Compound	Space group	Method	F_vib including zero-point energy at 50 K [meV/atom]	F_vib including zero-point energy at 100 K [meV/atom]	F_vib including zero-point energy at 200 K [meV/atom]	F_vib including zero-point energy at 298 K [meV/atom]	F_vib including zero-point energy at 600 K [meV/atom]	F_vib including zero-point energy at 1000 K [meV/atom]
FeRuO4	I4_1md, No. 109	r2SCAN+U	71	70	63	49	-28	-186
BaHo2O4	Pnma	r²SCAN	49	47	34	12	-94	-293
Sr4HfO6	R-3c	r²SCAN	48	45	32	9	-99	-301
Ba2Ca2BiSbO	I4mm	r2SCAN+rVV10	24	18	-7	-43	-197	-462
Cs2Te2	Pbam, No. 55	r2SCAN+rVV10	10	-2	-42	-94	-298	-629
D022 TaAl3	I4/mmm	r²SCAN	47	46	35	15	-86	-278
BaMn(SeO4)2	R-3	r2SCAN+U	68	66	53	33	-64	-247
HoCo3B2	P6/mmm	r²SCAN	57	56	45	27	-68	-250
MgVO2	Fd-3m, No. 227	r2SCAN+U	69	69	64	52	-21	-173
Pb2O3	P2_1/c, No. 14	r²SCAN	46	42	25	-1	-120	-335
β-MnSe	-	r²SCAN	27	22	-1	-35	-182	-436
Ag2BeGeO4	I-4, No. 82	r²SCAN	67	64	50	30	-70	-256
ordered CdSe0.5S0.5	I-42d, No. 122	r2SCAN+rVV10	26	20	-5	-41	-195	-458
In2SnO5	Cmcm, No. 63	r²SCAN	63	62	52	34	-57	-233
Ca3BiAs	Pmmn, No. 59	r2SCAN+rVV10	24	19	-6	-41	-194	-456
SrCuScTe2Se	Cmcm, No. 63	r2SCAN+rVV10	22	16	-9	-46	-202	-470